DFT results

the aqueous cleavage of the Si-N bond of SiCl(OH)2-NHSiH3 (a cluster model of nitride with leftover Cl) by HF2⁻, 3 further explicit waters, etchant at 1 mol/L, associative path / PBE0-D3(BJ)/SMD//B3LYP-D4 (remark: this method missed its lab check) / Gibbs free energy of the reactant complex relative to the separated reactants at 25 °C 2.1 kJ mol⁻¹ / Gibbs free energy of the intermediate (adduct) relative to the separated reactants at 25 °C -3.8 kJ mol⁻¹ / G<sub>rel</sub>(TS2) at 25 °C (Si–N bond rupture, isolated reactants = 0) 3.8 kJ mol⁻¹ / ΔG of the product complex vs. separated reactants (25 °C) -43.0 kJ mol⁻¹
cleavage of the Si–O bond in Si(C<sub>2</sub>H<sub>5</sub>)(CH<sub>3</sub>)<sub>2</sub>-OSiH<sub>3</sub> (a model cluster for a silylated oxide or low-k dielectric) by aqueous OH⁻, with 3 extra explicit water molecules and 1 M etchant, via an associative route / ωB97M-V/SMD//B3LYP-D4 (remark: this method missed its lab check) / Gibbs free energy of the reactant complex relative to the separated reactants at 25 °C 30.5 kJ mol⁻¹ / activation free energy from the separated reactants to the first transition state (Si–O bond formation) at 25 °C 70.1 kJ mol⁻¹ / Gibbs free energy of the intermediate (adduct) relative to the separated reactants at 25 °C 65.4 kJ mol⁻¹ / G<sub>rel</sub>(TS2) at 25 °C (Si–O bond rupture, isolated reactants = 0) 67.4 kJ mol⁻¹ / ΔG of the product complex vs. separated reactants (25 °C) 2.2 kJ mol⁻¹
rupture of the Si-O bond in Si(OH)<sub>3</sub>-OC<sub>2</sub>H<sub>5</sub>, a deposited SiO<sub>2</sub> cluster model, by OH⁻ (aq), with 3 extra explicit water molecules and 1 M etchant, via an associative route / LC-ωPBE-D3(BJ)/SMD//B3LYP-D4 (remark: this method missed its lab check) / Gibbs free energy of the reactant complex relative to the separated reactants at 25 °C -1.1 kJ mol⁻¹ / activation free energy from the separated reactants to the first transition state (Si–O bond formation) at 25 °C 48.9 kJ mol⁻¹ / Gibbs free energy of the intermediate (adduct) relative to the separated reactants at 25 °C 20.3 kJ mol⁻¹ / G<sub>rel</sub>(TS2) at 25 °C (Si–O bond rupture, isolated reactants = 0) 45.4 kJ mol⁻¹ / ΔG of the product complex vs. separated reactants (25 °C) -7.9 kJ mol⁻¹
the aqueous cleavage of the Mo-N bond of MoO2(OH)-NHMoO2OH (a cluster model of the oxidised surface of a nitride of Mo) by F⁻, 3 further explicit waters, etchant at 1 mol/L, a path on which the metal first binds the new group / ωB97M-V/C-PCM//B3LYP-D4 (remark: this method missed its lab check; includes the metal's uptake of water; the metal may hold too few waters; forms with a further bridge, which can be much lower, were left out) / Gibbs free energy of the reactant complex relative to the separated reactants at 25 °C -37.6 kJ mol⁻¹ / Gibbs energy of activation for TS1 measured from the separated reactants (Mo-F formation and H transfer, 25 °C) -48.6 kJ mol⁻¹ / relative free energy of the pre-cleavage intermediate carrying a new non-aqua ligand on the metal (25 °C, sum of isolated reactants set to zero) -81.5 kJ mol⁻¹ / G<sub>rel</sub>(TS2) at 25 °C (Mo–N bond rupture, isolated reactants = 0) -46.8 kJ mol⁻¹ / ΔG of the product complex vs. separated reactants (25 °C) -119.3 kJ mol⁻¹
hydrolysis of the Si-Si bond in Si(SiH<sub>3</sub>)(OH)<sub>2</sub>-SiH<sub>3</sub> (a cluster model of silicon) in aqueous solution, no additional explicit waters, 1 M etchant, direct pathway without adduct formation / PBE0-D3(BJ)/SMD//B3LYP-D4 (remark: this method missed its lab check) / Gibbs free energy of the reactant complex relative to the separated reactants at 25 °C 3.1 kJ mol⁻¹ / TS ΔG relative to infinitely separated reactants, Si-O bond formation, Si-Si bond cleavage and H transfer, 25 °C 137.6 kJ mol⁻¹ / ΔG of the product complex vs. separated reactants (25 °C) -81.3 kJ mol⁻¹
scission by HF(aq) with H<sub>3</sub>PO<sub>4</sub>(aq) of the Si–N bond in the Si(NHSiH<sub>3</sub>)<sub>2</sub>(NH<sub>2</sub>)-NHSiH<sub>3</sub> cluster model of SiN_x, associative route in 1 M pre-associated etchant with 3 extra explicit solvent waters / ωB97M-V/SMD//B3LYP-D4 (remark: this method missed its lab check) / Gibbs free energy of the reactant complex relative to the separated reactants at 25 °C -6.9 kJ mol⁻¹ / Gibbs energy of activation for TS1 measured from the separated reactants (Si-F formation and H transfer, 25 °C) 22.0 kJ mol⁻¹ / Gibbs free energy of the first intermediate (adduct) relative to the separated reactants at 25 °C -45.5 kJ mol⁻¹ / ΔG of TS2 vs. separated reactants (H transfer, 25 °C) -42.2 kJ mol⁻¹ / G<sub>rel</sub> of intermediate 2 (adduct, 25 °C, reference: reactants at infinite separation) -45.5 kJ mol⁻¹ / G<sub>rel</sub> of the 3rd TS (Si-N bond-breaking step, T = 25 °C, zero at isolated reactants) -27.1 kJ mol⁻¹
cleavage of B-O in B(OH)F-OSi(OH)<sub>3</sub> (cluster model for borosilicate glass) by OH⁻/N(CH<sub>3</sub>)<sub>4</sub>⁺ in aqueous media, associative route in 1 M pre-associated etchant with 3 extra explicit solvent waters / r²SCAN-D4/SMD//B3LYP-D4 (remark: this method missed its lab check) / Gibbs free energy of the reactant complex relative to the separated reactants at 25 °C -36.5 kJ mol⁻¹ / Gibbs energy of activation for TS1 measured from the separated reactants (B-O formation and H transfer, 25 °C) -13.9 kJ mol⁻¹ / Gibbs free energy of the intermediate (adduct) relative to the separated reactants at 25 °C -70.9 kJ mol⁻¹ / G<sub>rel</sub>(TS2) at 25 °C (B–O bond rupture, isolated reactants = 0) -18.2 kJ mol⁻¹ / ΔG of the product complex vs. separated reactants (25 °C) -45.1 kJ mol⁻¹
HF<sub>2</sub>⁻ attack on a Si(OSiH<sub>3</sub>)(OH)<sub>2</sub>-OSiH<sub>3</sub> cluster representing SiO<sub>2</sub> with Si–O bond rupture in aqueous medium, with 4 extra explicit water molecules and 1 M etchant, via an associative route / ωB97M-V/SMD//B3LYP-D4 (remark: this method missed its lab check) / Gibbs free energy of the reactant complex relative to the separated reactants at 25 °C 16.6 kJ mol⁻¹ / Gibbs energy of activation for TS1 measured from the separated reactants (Si-F formation and H transfer, 25 °C) 42.5 kJ mol⁻¹ / Gibbs free energy of the first intermediate (adduct) relative to the separated reactants at 25 °C 30.6 kJ mol⁻¹ / ΔG of TS2 vs. separated reactants (H transfer, 25 °C) 34.6 kJ mol⁻¹ / G<sub>rel</sub> of intermediate 2 (adduct, 25 °C, reference: reactants at infinite separation) 33.4 kJ mol⁻¹ / G<sub>rel</sub> of the 3rd TS (Si-O bond-breaking step, T = 25 °C, zero at isolated reactants) 34.7 kJ mol⁻¹
OH⁻ attack on a MoO<sub>2</sub>(OH)-OMoO<sub>2</sub>OH cluster representing MoO<sub>3</sub> with Mo–O bond rupture in aqueous medium, hydrolytic pathway, 1 M etchant, 4 added explicit waters / LC-ωPBE-D3(BJ)/SMD//B3LYP-D4 (remark: this method missed its lab check; includes the metal's uptake of water; the metal may hold too few waters; forms with a further bridge, which can be much lower, were left out) / Gibbs free energy of the reactant complex relative to the separated reactants at 25 °C -94.2 kJ mol⁻¹ / ΔG‡ (Mo–O cleavage, 25 °C, vs. separated reactants) -51.3 kJ mol⁻¹ / ΔG of the product complex vs. separated reactants (25 °C) -74.7 kJ mol⁻¹
hydrolytic cleavage of the germanium–silicon bond of the SiGe model compound Ge(SiH<sub>3</sub>)<sub>2</sub>(OH)-SiH<sub>3</sub> facilitated by aqueous H<sub>3</sub>PO<sub>4</sub>, 3 more waters included explicitly, 1 mol dm⁻³ etchant, proceeds directly with no adduct / r²SCAN-D4/SMD//B3LYP-D4 (remark: this method missed its lab check) / Gibbs free energy of the reactant complex relative to the separated reactants at 25 °C 14.2 kJ mol⁻¹ / ΔG(25 °C) for separated reactants → TS (Ge–Si cleavage with Ge–O formation and 2 H transfers) 160.1 kJ mol⁻¹ / ΔG of the product complex vs. separated reactants (25 °C) 4.6 kJ mol⁻¹
aqueous cleavage of the Si-O bond of Si(OH)3-OAs(OH)2 (a cluster model of arsenic-doped oxide) by OH⁻ with N(CH3)4⁺, associative route in 1 M pre-associated etchant with 3 extra explicit solvent waters / LC-ωPBE-D3(BJ)/SMD//B3LYP-D4 (remark: this method missed its lab check) / Gibbs free energy of the reactant complex relative to the separated reactants at 25 °C -20.0 kJ mol⁻¹ / Gibbs energy of activation for TS1 measured from the separated reactants (Si-O formation and H transfer, 25 °C) 21.6 kJ mol⁻¹ / Gibbs free energy of the intermediate (adduct) relative to the separated reactants at 25 °C 6.1 kJ mol⁻¹ / G<sub>rel</sub>(TS2) at 25 °C (Si–O bond rupture, isolated reactants = 0) 18.0 kJ mol⁻¹ / ΔG of the product complex vs. separated reactants (25 °C) -19.7 kJ mol⁻¹
Si–O bond cleavage in water of the SiON model cluster Si(NH<sub>2</sub>)(OH)<sub>2</sub>–OSiH<sub>3</sub> by HF<sub>2</sub>⁻ accompanied by NH<sub>4</sub>⁺, associative route in 1 M pre-associated etchant with 3 extra explicit solvent waters / LC-ωPBE-D3(BJ)/SMD//B3LYP-D4 (remark: this method missed its lab check) / Gibbs free energy of the reactant complex relative to the separated reactants at 25 °C 5.5 kJ mol⁻¹ / activation free energy from the separated reactants to the first transition state (Si–F bond formation) at 25 °C 17.9 kJ mol⁻¹ / Gibbs free energy of the first intermediate (adduct) relative to the separated reactants at 25 °C -31.0 kJ mol⁻¹ / Gibbs free energy change ΔG on going from the separated reactants to the second TS (Si–F bond formation) at 25 °C 19.7 kJ mol⁻¹ / G<sub>rel</sub> of intermediate 2 (adduct, 25 °C, reference: reactants at infinite separation) -22.1 kJ mol⁻¹ / G<sub>rel</sub> of the 3rd TS (Si-O bond-breaking step, T = 25 °C, zero at isolated reactants) 31.5 kJ mol⁻¹
aqueous-phase F⁻ attack that cleaves the Si–N bond of the SiN_x model cluster Si(NH<sub>2</sub>)<sub>3</sub>-NH<sub>2</sub>, with 4 extra explicit water molecules and 1 M etchant, via an associative route / PBE0-D3(BJ)/SMD//B3LYP-D4 (remark: this method missed its lab check) / Gibbs free energy of the reactant complex relative to the separated reactants at 25 °C 15.2 kJ mol⁻¹ / activation free energy from the separated reactants to the first transition state (Si–F bond formation) at 25 °C 55.2 kJ mol⁻¹ / Gibbs free energy of the first intermediate (adduct) relative to the separated reactants at 25 °C 37.8 kJ mol⁻¹ / ΔG of TS2 vs. separated reactants (H transfer, 25 °C) 36.9 kJ mol⁻¹ / G<sub>rel</sub> of intermediate 2 (adduct, 25 °C, reference: reactants at infinite separation) 23.9 kJ mol⁻¹ / G(INT3, adduct) − G(separated reactants) at 25 °C 24.6 kJ mol⁻¹
splitting of the silicon model compound Si(SiH<sub>3</sub>)(OH)<sub>2</sub>-SiH<sub>3</sub> at the Si-Si bond by the F⁻ anion in water, with 4 extra explicit water molecules and 1 M etchant, via an associative route / LC-ωPBE-D3(BJ)/SMD//B3LYP-D4 (remark: this method missed its lab check) / Gibbs free energy of the reactant complex relative to the separated reactants at 25 °C 11.6 kJ mol⁻¹ / activation free energy from the separated reactants to the first transition state (Si–F bond formation) at 25 °C 46.1 kJ mol⁻¹ / Gibbs free energy of the first intermediate (adduct) relative to the separated reactants at 25 °C 29.9 kJ mol⁻¹ / Gibbs energy change from the separated reactants to transition state 2 (Si–Si bond scission) at 25 °C 58.8 kJ mol⁻¹ / G(INT2) − G(separated reactants) at 25 °C (bond broken, new group on the center) 42.5 kJ mol⁻¹ / ΔG of the product complex vs. separated reactants (25 °C) -70.8 kJ mol⁻¹
aqueous-phase hydrolysis of the Si-Ge linkage by water in the SiH<sub>2</sub>(GeH<sub>3</sub>)-GeH<sub>3</sub> cluster representing SiGe, associative pathway in pure water, 6 extra explicit H2O / ωB97M-V/SMD//B3LYP-D4 (remark: this method missed its lab check) / Gibbs free energy of the reactant complex relative to the separated reactants at 25 °C 23.0 kJ mol⁻¹ / Gibbs free energy of the first intermediate (adduct) relative to the separated reactants at 25 °C 96.0 kJ mol⁻¹ / G<sub>rel</sub>(TS2) at 25 °C (Si–Ge bond rupture, isolated reactants = 0) 102.1 kJ mol⁻¹ / G(INT2) − G(separated reactants) at 25 °C (bond broken, new group on the center) 95.3 kJ mol⁻¹ / ΔG of the product complex vs. separated reactants (25 °C) -30.8 kJ mol⁻¹
the aqueous cleavage of the Ga-N bond of GaCl2(H2O)-NHGa(OH)2(H2O) (a cluster model of GaN) by HF2⁻, 3 further explicit waters, etchant at 1 mol/L, a path on which the metal first binds the new group / PBE0-D3(BJ)/SMD//B3LYP-D4 (remark: this method missed its lab check; includes the metal's uptake of water; the metal may hold too few waters; forms with a further bridge, which can be much lower, were left out) / Gibbs free energy of the reactant complex relative to the separated reactants at 25 °C -8.0 kJ mol⁻¹ / activation free energy from the separated reactants to the first transition state (Ga–F bond formation) at 25 °C 20.4 kJ mol⁻¹ / free-energy difference at 25 °C (first intermediate, with the bond intact and a non-water entering group attached to the metal, minus separated reactants) -5.9 kJ mol⁻¹ / ΔG‡ of TS2 measured from the separated reactants at 25 °C (Ga–F formation with 2 H transfers) 7.3 kJ mol⁻¹ / ΔG(IM2) relative to isolated reactants (bond unbroken, new metal-bound group other than H₂O, T = 25 °C) -14.9 kJ mol⁻¹ / G<sub>rel</sub> of the 3rd TS (Ga-N bond-breaking step, T = 25 °C, zero at isolated reactants) 37.7 kJ mol⁻¹